1. α-quartz SiO2 in P3_221, S_O–V_Si center, charge +1, spin 1/2, about C1 symmetry, nucleus: O with 1 Si at 1.59 Å, 2.07 Å from the atom with the most spin: r2SCAN on HSE06 geometries (remark: this charge is never the stable one; in a test radical the isotropic part was over 25% off the all-electron value) ¹⁷O isotropic hyperfine coupling constant -118 MHz, anisotropic ¹⁷O hyperfine coupling constant b (A∥ = a + 2b) -46.6 MHz
2. bilayer of GaSe-type Ga2SSe (Se-Ga-Ga-S from the bottom) on GaSe in AbbA CbbC stacking, site letters run upward, cations lowercase and anions uppercase, layers constrained to equal in-plane lattice constants: DFT (LDA) (remark: not checked against measurements) total energy relative to AbbA BaaB stacking 3.75 meV per unit cell, distance from the top atomic plane of the lower layer to the bottom atomic plane of the upper layer 3.108 angstrom, potential step (top vacuum minus bottom vacuum) -222.2 mV, rigid-layer shear mode frequency 14.1 cm-1, rigid-layer breathing mode frequency 24.3 cm-1
3. solid Ba(C5Me5)2(thf)2, molecular crystal, space group C2/c, 4 formula units per primitive cell: rev-vdW-DF2 (remark: this method missed its lab check on differences between like compounds; melting and decomposition are ignored; this method overstates metal-organics' vapor pressures, on average over tenfold; this functional's sublimation energies depend on the pseudopotentials) log10 of the vapor pressure in Pa at 25 °C -11.9, log10 of the vapor pressure in Pa at 200 °C -0.1, log10 of the vapor pressure in Pa at 250 °C 1.8, log10 of the vapor pressure in Pa at 300 °C 3.4, sublimation temperature at 1 Torr vapor pressure 532 K
4. originally adsorbate-free Ge(100) with buckled dimer rows in p(2×2) order, with 0.8 S nm⁻² added by adsorption, reaction H2S(g) → S(surface) + H2(g), A = 1.28 nm² per surface cell: RPBE//r2SCAN+rVV10 (remark: r2SCAN+rVV10 missed its lab check on metals) ΔEr averaged over coverage from 0 to this value -0.32 eV
5. initially clean InP(110) after adsorption of 8.2 Br atoms per nm², removal of one surface atom as InBr3(g), A = 1.47 nm² per surface cell: RPBE//r2SCAN+rVV10 (remark: not checked against measurements; a rebuilt layer, which a real surface needn't reach; an upper bound) removal energy at the easiest site found, with any ligands taken from the surface 1.45 eV
6. the reaction H2* → 2 H* on Ru(10-15) precovered with 1.2 cymene per nm², 1.69 nm² cell, cymene: p-cymene: harmonic transition-state theory on RPBE//rev-vdW-DF2 log10 of the reverse rate coefficient in s⁻¹ per surface site at 300 °C, for unit coverages of the reacting species 4.5, log10 of the probability of reaction per impinging gas molecule at 300 °C, provided the layer does not block it 0.0
7. 3C-SiC in F-43m, Au on Si's site, net spin 2 μB at charge +1 and 3 μB at charge 0: HISS (remark: such values missed their lab check) energy released on relaxing charge state +1 from the equilibrium geometry of charge state 0 to its own 0.24 eV, Huang–Rhys factor for lattice relaxation after the charge-state change 0 → +1, evaluated in charge state +1 3.5, effective mode energy in charge state +1, one-dimensional +1/0 configuration coordinate 58 meV, energy released on relaxing charge state 0 from the equilibrium geometry of charge state +1 to its own 0.26 eV, Huang–Rhys factor for lattice relaxation after the charge-state change +1 → 0, evaluated in charge state 0 3.5, effective mode energy in charge state 0, one-dimensional +1/0 configuration coordinate 62 meV
8. one germanium atom adsorbed on the bare (001) face of β-phase Mo2N: rev-vdW-DF2 nearest-neighbor Mo distance at the lowest-energy site 2.62 angstrom, height above the topmost atom of the clean surface at the most stable adsorption site 1.32 angstrom, q_Bader at the most stable adsorption site -0.34 e, adatom local spin magnetic moment, magnitude, by Hirshfeld analysis at the energetically most favorable site 0.00 μ_B
9. fluorinated β-Ga2O3(010), with 11.6 F per nm², reaction Ga(acnac)2* + F* + Hacnac(g) → Ga(acnac)3* + HF(g) (acnac = 4-iminopent-2-en-2-olate) at a top Ga atom (originally bonded to 3 F and 2 O), 1.37 nm² cell: r2SCAN+rVV10 (remark: not checked against measurements; a state may be metastable; the surface is metastable, as it has a lower form) ΔE_rxn for the ligand-uptake step -0.28 eV
10. F⁻ production by DEA to gas-phase TaF5(NH3) with TaF4(NH3) as the neutral fragment: CCSD(T)//ωB97X-D3(BJ) (remark: not checked against measurements) thermodynamic energy threshold E_thr at 0 K 3.02 eV
11. a free-standing (010) film of 6 cation layers cut from polar orthorhombic (Pca21) HfO2, polar axis c, 2×1 cell, bare, doped with 2 La for Hf and 1 O vacancy per 53 Å² cell, dopants in the second cation layer at the face with the higher vacuum level before doping: one-shot HSE06 on r2SCAN+rVV10 orbitals and geometries (remark: not checked against measurements) La solution energy with hexagonal La2O3 as reactant and monoclinic HfO2 as product -0.587 eV per La
12. a 6-atom Sn cluster on monolayer 1T-HfS2, lowest form found, unreacted with the surface: HSE06+D3(BJ)//r2SCAN+rVV10 (remark: the same calculation in r2SCAN+rVV10 missed its lab check; the program warned about an electronic state) energy gain per atom on clustering of isolated adatoms (positive if clustering is favourable) 0.91 eV
13. CH3CCH* → CH3CC* + H* on Hf/N-terminated HfN(100): harmonic transition-state theory on optB88-vdW//rev-vdW-DF2 (remark: the same calculation in rev-vdW-DF2 missed its lab check on barriers) 200 °C forward rate constant, log10(k/s⁻¹) 4.7, 300 °C forward rate constant, log10(k/s⁻¹) 6.3, 400 °C forward rate constant, log10(k/s⁻¹) 7.4, log10 of the reverse rate coefficient in s⁻¹ per surface site at 300 °C, for unit coverages of the reacting species 4.7, log10 of the fraction of gas-phase collisions with the surface that lead to reaction at 300 °C 0.0
14. adsorbate-free GaP(001) in the 2×4 mixed-dimer structure, reaction Al(CH3)3(g) → Al(CH3)2* + CH3* (dissociative adsorption; Al(CH3)2 goes to the P atom and CH3 to the Ga atom) at the two atoms of one dimer (bare Ga and bare P), lateral cell area of 2.36 nm²: RPBE//r2SCAN+rVV10 (remark: not checked against measurements) precursor-state adsorption energy before reaction (negative = bound) -0.54 eV, E_rxn (product vs. separated reactants) -0.59 eV
15. Fe on Ga's site with added H near the interface of Si3N4 on the polar faces of GaN, 3.2 Å into the GaN from interface 1, the Ga face, (0001), of GaN against Si3N4: HISS (remark: one site in one model; its depth differs with its charge; not checked against measurements) binding energy Eb referenced to an isolated H atom, positive for a bound state, with the defect charge unchanged at 0 2.83 eV, binding energy Eb referenced to an isolated H atom, positive for a bound state, with the defect charge unchanged at -1 0.91 eV, energy gain on capture of a neutral H atom from vacuum (Fermi level at the centre of the GaN gap, positive if exothermic) 2.83 eV, energy released on binding a free H atom with the Fermi level at the bottom of the GaN conduction band 1.30 eV
16. F dopant at the O site of amorphous Ga-Zn-O with cation ratio Ga:Zn = 2:1, O site, d(Ga–O) = 1.84, 1.86, 1.87 Å in the defect-free cell: DFT-r2SCAN (remark: a learned potential made the glass; not checked against measurements; one site in one model) Fermi level, counted upwards from the conduction band minimum, at which the ion takes two electrons and parts into a neutral O vacancy and a distant ion (charge +1) 0.27 eV
17. aqueous cleavage of the Si-N bond of SiCl(OH)2-NHSiH3 (a cluster model of nitride with leftover Cl) by F⁻, 3 added explicit waters, c(etchant) = 1 mol/L, along the associative path: ωB97M-V/C-PCM//B3LYP-D4 (remark: this method missed its lab check; ωB97M-V's Si-N barriers are far below those from measured etch rates) Gibbs free energy barrier at 25 °C (largest rise from the reactants or any preceding minimum) 79.8 kJ/mol, log10 of the reaction rate per bond in 1/s from the Eyring equation at 25 °C with 1 M etchant -1.2
18. Mo(110) with a (2×1) half-layer of O in threefold hollows, band of the wag of NH2 bonded to two Mo (one mode per cell) at the reacting site after the step NH3 → NH2* + H* (NH3 dissociates at a bond to H), A_cell = 1.1 nm²: DFT-PBEsol (remark: such values missed their lab check in r2SCAN+rVV10; the product may have lower forms) ν̃_harm 754 cm-1
19. interfacial Zn at coincident Ru(0001)/TaN(0001) (WC type, Ta-terminated), solute replacing the most compressed Ru atom, one per 1.01 nm², 16:13 surface-cell coincidence, 13.9° rotation, strain on TaN 2.2% and 2.2%: DFT-r2SCAN (remark: not checked against measurements; an idealized interface, with no sites tried inside the TaN) segregation energy relative to a substitutional site in bulk Ru (negative = favorable segregation) -0.14 eV
20. amorphous gallium zinc oxide with an atomic Ga:Zn ratio of 1:5, O atom (neighbours Zn at 1.95 Å (which has 5 O), Zn at 1.98 Å (4 O), Zn at 1.99 Å (4 O), Zn at 2.02 Å (4 O)), defect-free quenched configuration #3, spectral broadening 1 eV, measured ZnO peak used as the energy calibration standard: r2SCAN with half a core hole (remark: such values missed their lab check; a learned potential made the glass) leading-edge position of the O K-edge XAS at σ_abs = 0.25 Mb 531.68 eV, O K-edge absorption centroid position in the 528–548 eV window 539.20 eV, position of the 1st of 4 absorption peaks at the O K edge 534.5 eV, energy position of oxygen K-edge XANES peak 2 of 4 539.4 eV, energy position of peak 3 of 4 in the O K-edge absorption spectrum 542.5 eV, position of the 4th of 4 absorption peaks at the O K edge 546.7 eV
21. the aqueous cleavage of the Si-Si bond of SiH2(SiH3)-SiH3 (a cluster model of silicon) by water, no further explicit waters, etchant at 1 mol/L, direct path with no adduct: r2SCAN-D4/SMD//B3LYP-D4 (remark: this method missed its lab check) Gibbs free energy of the reactant complex relative to the separated reactants at 25 °C 11.2 kJ/mol, Gibbs energy of the transition state relative to the separated reactants (Si-O forming, Si-Si breaking and H transfer, 25 °C) 175.7 kJ/mol, ΔG of the product complex vs. separated reactants (25 °C) -39.4 kJ/mol
22. CH3/MoSi2(110) (tetragonal phase, Mo/Si-terminated): detailed balance with unit sticking on optB88-vdW//rev-vdW-DF2 (remark: the same calculation in rev-vdW-DF2 missed its lab check on binding energies) log10(kd/s⁻¹) for desorption at 200 °C -3.5, log10(kd/s⁻¹) for desorption at 300 °C 0.1, log10(kd/s⁻¹) for desorption at 400 °C 2.5
23. a-InGaZnO4 cooled at a rate of 3 × 10¹² K/s, O atom (bonded to 1 In and 2 Ga; 2.58 Å from the defect) at an O vacancy with one H 2.9 Å away (charge -1; as H on metal; the missing O was bonded to 3 In; the metals nearest to the vacant site are In at 1.9 Å, In at 1.9 Å, In at 2.0 Å, Zn at 2.9 Å and Ga at 3.5 Å): DFT-r2SCAN (remark: such values missed their lab check; a learned potential made the glass; metals trap two of the electrons, and in HSE06 such forms are almost never as stable as charge +1; includes a lasting rearrangement of the glass) C_Q(¹⁷O) 6.12 MHz, EFG asymmetry parameter η 0.51
24. N DB with three Ga back bonds near the SiO2/GaN interfaces on the polar faces, 0.8 Å into the GaN from interface 2, the N face, (000-1), of GaN against SiO2, total charge 0, reaction: N-H + H′2 → N-H′ + HH′: HSE06 + transition-state theory with a kT/h prefactor (remark: one path at one site in one model; not checked against measurements) log10 of the ZPE-corrected forward rate constant in s⁻¹ at 125 °C -15.3, log10 of the ZPE-corrected forward rate constant in s⁻¹ at 400 °C -3.6, zero-point-corrected log10 of the reverse reaction rate in s⁻¹ at 125 °C -15.3, zero-point-corrected log10 of the reverse reaction rate in s⁻¹ at 400 °C -3.5